## β-Si3N4(0001) surface with 6.0 NH2/nm² and 6.0 NH/nm², reaction N-H* + Si2H6 → N-SiH2(SiH3)* + H2 (first ligand exchange), 1.50 nm² cell
rev-vdW-DF2//r2SCAN+rVV10 results
remark: r2SCAN+rVV10 missed its lab check on barriers
intrinsic activation energy (adsorbed state to transition state): 1.37 eV
TS energy relative to isolated reactants: 1.08 eV
ΔE‡_rev (adsorbed products → TS): 1.79 eV
largest energy rise from any state to any later state along the reaction coordinate, including product desorption: 1.37 eV

## LiF (100) surface, ligand transfer F* + Al(CH3)2(OCH3) → OCH3* + AlF(CH3)2, which hands OCH3 to a top Li atom (originally bonded to 5 F), 1.18 nm² cell
RPBE//r2SCAN+rVV10 results
remark: r2SCAN+rVV10 missed its lab check on barriers; a lower path may exist
barrier height measured from the adsorbed state: 1.45 eV
transition state energy with respect to the separated reactants: 1.03 eV
barrier for the reverse step, starting from the adsorbed products: 0.81 eV
maximum energy climb along the path through desorption, from any state to a later one: 1.45 eV

## clean AlSb(110), reaction AsH3(g) → AsH2* + H* (dissociative adsorption; AsH2 goes to the Al atom and H to the Sb atom) at two bonded surface atoms (bare Al and bare Sb), 1.61 nm² cell
rev-vdW-DF2//r2SCAN+rVV10 results
remark: r2SCAN+rVV10 missed its lab check on barriers; a higher saddle may lie on the way
ΔE‡ (from the adsorbed state): 0.86 eV
E_TS relative to separated reactants: 0.22 eV
barrier for the reverse reaction: 0.52 eV

## amorphous HfF4, ligand transfer F* + Al(C2H5)3 → C2H5* + AlF(C2H5)2, which hands C2H5 to a top Hf atom (originally bonded to 6 F), 1.39 nm² cell
rev-vdW-DF2//r2SCAN+rVV10 results
remark: r2SCAN+rVV10 missed its lab check on barriers; a higher saddle may lie on the way; a lower path may exist; one site of one small amorphous model
barrier height measured from the adsorbed state: 0.31 eV
transition state energy with respect to the separated reactants: -0.85 eV
barrier for the reverse step, starting from the adsorbed products: 0.68 eV

## α-cristobalite SiO2(101) with 4.9 single silanols per nm², etch step (*O)3SiF + H2O(g) → (*O)2SiF(OH) + *OH (H2O breaking the Si-O back bond; biaxially strained by -4%), 1.50 nm² cell
HSE06-D3(BJ)//r2SCAN+rVV10 results
remark: r2SCAN+rVV10 missed its lab check on barriers
barrier height ΔE‡ above the adsorbed pre-reaction complex: 1.91 eV
TS energy relative to isolated reactants: 1.25 eV
reverse activation barrier: 1.48 eV

## fivefold site of ScF3(100), ligand transfer F* + SiBr4 → Br* + SiFBr3, which hands Br to a top Sc atom (originally bonded to 5 F), 1.62 nm² cell
ωB97M-V//r2SCAN+rVV10 results
remark: r2SCAN+rVV10 missed its lab check on barriers
barrier height measured from the adsorbed state: 0.20 eV
transition state energy with respect to the separated reactants: -0.52 eV
barrier for the reverse step, starting from the adsorbed products: 0.50 eV

## (110) surface of GaP, otherwise clean, reaction PH3(g) + CH3* → PH2* + CH4(g) (exchange with a surface group; the molecule's H atom bonds to the surface group's C atom, and the rest of the molecule stays on the surface) at a surface Ga atom, a neighbouring P bears H, 1.25 nm² cell
RPBE//r2SCAN+rVV10 results
remark: not checked against measurements
intrinsic activation energy (adsorbed state to transition state): 1.19 eV
TS energy relative to isolated reactants: 0.94 eV
ΔE‡_rev (adsorbed products → TS): 1.42 eV

## otherwise clean GaN(10-10), with one Sc atom in the nearest like top site that isn't bonded to the site, reaction NH3(g) + CH3* → NH2* + CH4(g) (exchange with a surface group; the molecule's H atom bonds to the surface group's C atom, and the rest of the molecule stays on the surface) at a surface Ga atom, a neighbouring N bears H, 1.32 nm² cell
HSE06-D3(BJ)//r2SCAN+rVV10 results
remark: not checked against measurements; the barrier may be largely the molecule's release from another site
ΔE‡ (from the adsorbed state): 1.64 eV
E_TS relative to separated reactants: 0.04 eV
ΔE‡_rev (adsorbed products): 1.52 eV

## amorphous As2Se3, reaction As-As + HF → As-F + H-As of one molecule with one As-As bond, at the bond with the lowest transition state found
r2SCAN+rVV10 results
remark: barely checked against measurements; a learned potential made the glass; probably about 0.2 eV too low, to judge by coupled cluster on molecules
ΔE‡ relative to the molecule's lowest minimum beside the bond: 1.22 eV

## Si(100)-(2×1) with one NH2 and one H per dimer, all NH2 on the same side of the dimer row, reaction N-H* + SiH2Cl2 → N-SiH2Cl* + HCl (first ligand exchange), 1.18 nm² cell
ωB97M-V//r2SCAN+rVV10 with a CCSD(T) cluster correction results
remark: r2SCAN+rVV10 missed its lab check on barriers; a barrierless path may exist; a lower path may exist; the saddle covers only part of the step
ΔE‡ (from the adsorbed state): 0.26 eV

## otherwise clean InSb(110), reaction H* + H* → H2(g) (recombinative desorption) at two top atoms that face each other across a trough (In-H and Sb-H), 1.80 nm² cell
rev-vdW-DF2//r2SCAN+rVV10 results
remark: r2SCAN+rVV10 missed its lab check on barriers
reaction barrier: 0.47 eV
ΔE‡_rev (adsorbed products): 1.23 eV

## clean h-La2O3(0001), ligand transfer O* + Hacac → O-H* + acac*, which hands acac to a top La atom (originally bonded to 6 O), 1.20 nm² cell
rev-vdW-DF2//r2SCAN+rVV10 results
remark: not checked against measurements
barrier height measured from the adsorbed state: 0.05 eV
transition state energy with respect to the separated reactants: -0.84 eV
reverse activation barrier, E_a,rev: 0.64 eV
overall barrier (largest rise from any state to a later one): 0.05 eV

## (2×2) reconstruction of clean GaAs(111)B, reaction CBr4(g) → CBr3* + Br* (dissociative adsorption) at two atoms of one trimer (bare As and bare As), 1.66 nm² cell
HSE06-D3(BJ)//r2SCAN+rVV10 results
remark: r2SCAN+rVV10 missed its lab check on barriers; a structure isn't fully relaxed; the path was followed in a higher electronic state
activation energy (largest minimum-to-saddle rise): 1.56 eV
E_TS relative to separated reactants: 0.81 eV
reverse activation energy, taken as the largest rise from a minimum to a saddle point: 2.10 eV
overall energy barrier (largest rise from any state to a later one): 1.56 eV

## clean a-InGaZnO4 slab, reaction N2H4 → NHNH2* + H* (dissociative adsorption), 1.16 nm² cell
RPBE//r2SCAN+rVV10 results
remark: r2SCAN+rVV10 missed its lab check on barriers; a lower path may exist; one patch of a glass that a learned potential made
intrinsic activation energy (adsorbed state to transition state): 1.13 eV
TS energy relative to isolated reactants: -0.13 eV
activation energy of the backward reaction: 0.30 eV

## Si0.5Ge0.5(100)-(2×1), with one F on each dimer atom, etch step F(g) → F (on its neighbour Si), with the surface's Si-Si parted (the first reaction of F• near the Ge-Si back bond of (*Ge)(*Si)(*SiF)GeF), near the site: one Si atom starts bonded to Si at 2.34, Si at 2.37, Si at 2.37, Ge at 2.40 Å, 1.22 nm² cell
rev-vdW-DF2//r2SCAN+rVV10 results
remark: r2SCAN+rVV10 missed its lab check on barriers; a barrierless path may exist; a lower path may exist; another bond may react more easily; one random arrangement of the alloy; semilocal DFT tends to lower or remove radicals' barriers; the etchant has already bound at the start; the saddle may be that of another motion
activation barrier from the start of the path: 0.45 eV
transition state energy with respect to the separated reactants: -3.17 eV

## bare In0.5Ga0.5As(110), etch step *GaF + HF(g) → *GaF-F + H (on 1 As) (HF splitting its H-F bond; once the site has reacted with 1 HF), 1.46 nm² cell
r2SCAN+rVV10 results
remark: not checked against measurements; a higher saddle may lie on the way; the alloy is an ordered stand-in
barrier height ΔE‡ above the adsorbed pre-reaction complex: 1.11 eV
TS energy relative to isolated reactants: 0.00 eV
reverse activation barrier: 0.30 eV

## chlorinated α-Al2O3(0001) with terminal Cl at 5.1 nm⁻² and bridging OH at 5.1 nm⁻², reaction O-H* + Ta(NMe2)5 → O-Ta(NMe2)4* + HNMe2 (first ligand exchange), 1.37 nm² cell
RPBE//r2SCAN+rVV10 results
remark: r2SCAN+rVV10 missed its lab check on barriers; a higher saddle may lie on the way
activation energy from an intermediate: 6.35 eV
E_TS relative to separated reactants: 4.81 eV
reverse barrier from an intermediate: 4.39 eV

## (110) face of InAs with no preadsorbed species, etch step CHF3(g) → CHF2 (on 1 As) + F (on 1 In) (CHF3 breaking its C-F bond), 1.57 nm² cell
RPBE//r2SCAN+rVV10 results
remark: not checked against measurements
barrier height ΔE‡ above the adsorbed pre-reaction complex: 1.51 eV
TS energy relative to isolated reactants: 1.62 eV
reverse activation barrier: 1.59 eV
overall energy barrier (largest rise from any state to a later one): 1.62 eV

## Ge(111) with a full layer of Br, one on each top Ge atom, etch step (*Ge)2GeBr2 + HF(g) → (*Ge)GeBr2F + *GeH (HF breaking the Ge-Ge back bond; once the site has reacted with 1 Br2), 1.25 nm² cell
HSE06-D3(BJ)//r2SCAN+rVV10 results
remark: r2SCAN+rVV10 missed its lab check on barriers; a barrierless path may exist; a higher saddle may lie on the way; an adsorbed atom starts beneath the surface; includes the strain of a crowded layer; other bonds change too; the path was followed in a higher electronic state; the saddle covers only a later part of the step
activation barrier from the start of the path: 1.27 eV

## InN (11-20) surface, otherwise clean, reaction C2H5* + H* → C2H6(g) (recombinative desorption) at two bonded surface atoms (In-C2H5 and N-H), 1.40 nm² cell
r2SCAN+rVV10 results
remark: this method missed its lab check on barriers
reaction barrier: 1.75 eV
reverse barrier from an intermediate: 1.55 eV

## hydroxylated m-HfO2(-111) (2.3 terminal OH nm⁻², 2.3 bridging OH nm⁻²), reaction O-H* + CoCp2 → O-Co(C5H5)* + CpH (first ligand exchange), 1.31 nm² cell
HSE06-D3(BJ)//r2SCAN+rVV10 results
remark: r2SCAN+rVV10 missed its lab check on barriers; a higher saddle may lie on the way; a spin crossing wasn't calculated; the barrier may be largely the molecule's release from another site
ΔE‡ (from the adsorbed state): 1.20 eV
E_TS relative to separated reactants: 0.17 eV
ΔE‡_rev (adsorbed products): 0.32 eV
overall barrier height, largest energy difference between any state and a later, higher one, counting desorption: 1.20 eV

## (111) face of Cu2O with no preadsorbed species, etch step Cl2(g) → 2 Cl (each on 1 Cu), with the surface's Cu-Cu formed, and Cu-Cu and Cu-Cu parted (Cl2 breaking its Cl-Cl bond), 1.24 nm² cell
r2SCAN+rVV10 results
remark: not checked against measurements; no saddle was found; the surface is metastable, as it has a lower form
ΔE‡ relative to the initial state of the path: 0.00 eV

## (0001)-oriented GaN with +3.0% in-plane lattice strain and an otherwise H-covered surface, reaction NH3(g) + CH3* → NH2* + CH4(g) (exchange with a surface group; the molecule's H atom bonds to the surface group's C atom, and the rest of the molecule stays on the surface) at a surface Ga atom, H on three top atoms in four, a neighbouring Ga bears H, 1.11 nm² cell
RPBE//r2SCAN+rVV10 results
remark: not checked against measurements
ΔE‡ (from the adsorbed state): 1.50 eV
E_TS relative to separated reactants: 0.37 eV
ΔE‡_rev (adsorbed products): 0.42 eV

## Ge(001)-2x1:Cl, reaction GeH4(g) + Cl* → GeH3* + HCl(g) (exchange with a surface group; the two bonds swap partners) at a surface Sn atom next to Ge, 2.56 nm² cell
HSE06-D3(BJ)//r2SCAN+rVV10 results
remark: not checked against measurements
ΔE‡ (from the adsorbed state): 1.49 eV
E_TS relative to separated reactants: 1.26 eV
ΔE‡_rev (adsorbed products): 1.46 eV
overall barrier height, largest energy difference between any state and a later, higher one, counting desorption: 1.49 eV